Computed values

We ran PBEsol on r²SCAN+rVV10 geometries on a vacuum-separated HfO2 (100) slab containing 6 cation layers and constructed from the monoclinic structure (space group P21/c) (surface peroxide formed by adding 1 O to each face of the 27 Å² cell) (remark: not checked against measurements) and found that its surface energy γ (mean of both faces, relative to the crystal and free O2 at 0 K) is 2.0 J m⁻², its ΔE vs. bulk m-phase (P21/c) and free O2 at 0 K is 572.5 meV per cation, its ΔE per O added as peroxide (from bare film + O2, ΔE < 0 favourable) is 0.353 eV and its absolute vacuum-level difference between the two surfaces is 0.87 eV.
We ran r²SCAN on r²SCAN+rVV10 geometries on a free-standing (111) film of 5 cation layers cut from polar orthorhombic (Pca21) Hf0.5Zr0.5O2 (polar axis c, Hf and Zr in alternate planes, at -1.5% biaxial strain, with 1 × (OH⁻ added on the positive face and H⁺ added on the negative face) per 44 Å² cell) (remark: not checked against measurements) and found that its surface energy γ (mean of both faces, relative to the equally strained crystal and free H2O at 0 K) is 0.9 J m⁻², its energy relative to the bulk monoclinic (P21/c) phase without strain and free H2O at 0 K is 331.6 meV per cation, its bulk energy change from the unstrained monoclinic (P21/c) phase to the parent crystal at the slab's strain is 79.9 meV per cation and its ΔE per surface charge pair added by H2O uptake, vs. the bare slab (negative if favorable) is -2.405 eV.
We ran r²SCAN+rVV10//rev-vdW-DF2 on the (211) surface of PtAl2 [Fm-3m] (remark: not checked against measurements; the surface reconstructs far from this termination) and found that its surface energy γ is 1.7 J m⁻².
When a free-standing (100) film of 8 cation layers cut from tetragonal (P42/nmc) ZrO2 (indexed on a 3.6 × 3.6 × 5.2 Å cell, with 3 × (O replaced by NH) on each face per 37 Å² cell) is calculated with r²SCAN+rVV10 (remark: not checked against measurements; it may have no barrier to the lower form; only metastable), the surface energy γ (mean of both faces, relative to the crystal and free NH3 and H2O at 0 K) is 3.0 J m⁻², the E_rel w.r.t. bulk monoclinic P21/c, NH3(g) and H2O(g) at 0 K is 941.7 meV per cation and the relative energy (vs. this slab's lowest-energy structure found) is 10 meV per cation.
We ran HSE06 on r²SCAN+rVV10 geometries on the 6-cation-layer free-standing (100) slab of NaCl-type ZnO (Fm-3m) (clean surface) (remark: not checked against measurements) and found that its surface energy γ (mean of both faces) is 0.7 J m⁻², its excess energy over wurtzite bulk (P63mc) is 388.4 meV per cation, its energy of the crystal that it was cut from relative to the bulk wurtzite (P63mc) phase is 265.5 meV per cation and its absolute vacuum-level difference between the two surfaces is 0.01 eV.
We ran PBEsol on r²SCAN+rVV10 geometries on a free-standing (110) film of 11 cation layers cut from zinc blende (F-43m) GaN (indexed with a = 4.5 Å, b = 4.5 Å, c = 4.5 Å, no adsorbates) (remark: not checked against measurements) and found that its surface energy γ (mean of both faces) is 1.9 J m⁻², its excess energy over wurtzite bulk (P63mc) is 326.8 meV per cation, its energy of the crystal that it was cut from relative to the bulk wurtzite (P63mc) phase is 11.9 meV per cation and its absolute vacuum-level difference between the two surfaces is 0.00 eV.
We ran r²SCAN+rVV10//rev-vdW-DF2 on the (100) surface plane of RuAl [#221] (outer planes as cut: Ru/Al/Ru/Al at depths of 0.0/1.5/3.0/4.5 Å) (remark: not checked against measurements) and found that its surface energy γ (at mid-range chemical potentials) is 4.2 J m⁻².
When the 10-cation-layer free-standing (110) slab of NaCl-type MgO (Fm-3m) (2×2 surface unit cell, area 50 Å², NH3 adsorbed on both sides, 2 on each) is calculated with LDA on r²SCAN+rVV10 geometries (remark: not checked against measurements), the surface energy γ (mean of both faces, relative to the crystal and free NH3 at 0 K) is 1.2 J m⁻², the energy relative to the bulk rock salt (Fm-3m) phase and free NH3 at 0 K is 183.0 meV per cation and the adsorption energy per NH3 relative to the bare film (negative if favorable) is -2.117 eV.
We ran RPBE//rev-vdW-DF2 on the (213) surface plane of MoSi2 [#139] (axes: 3.2 × 3.2 × 7.9 Å) (remark: not checked against measurements) and found that its surface energy γ is 2.2 J m⁻².
When a freestanding (001)-oriented brookite (Pbca) TiO2 film 5 cation layers thick (indexed with a = 9.2 Å, b = 5.4 Å, c = 5.1 Å, no adsorbates) is calculated with PBEsol on r²SCAN+rVV10 geometries (remark: not checked against measurements), the surface energy γ (mean of both faces) is 1.0 J m⁻² and the absolute vacuum-level difference between the two surfaces is 0.00 eV.
When the (213) surface plane of Al3Ta [#139] (outer planes as cut: Al/Al/Ta/Al at depths of 0.0/0.4/0.7/1.1 Å, axes: 3.8 × 3.8 × 8.6 Å) is calculated with r²SCAN+rVV10//rev-vdW-DF2 (remark: not checked against measurements), the surface energy γ (at mid-range chemical potentials) is 2.1 J m⁻².
When a substrate-free (001) film of beta-Ga2O3 (C2/m) made up of 6 cationic layers (planes indexed in a 12.2 × 3.0 × 5.8 Å lattice, (2×1) surface mesh, loading of 4 HF/37 Å² on each face) is calculated with r²SCAN on r²SCAN+rVV10 geometries (remark: not checked against measurements), the surface energy γ (mean of both faces, relative to the crystal and free HF at 0 K) is -1.0 J m⁻², the energy relative to the bulk β (C2/m) phase and free HF at 0 K is -185.7 meV per cation and the adsorption energy per HF relative to the bare film (negative if favorable) is -1.495 eV.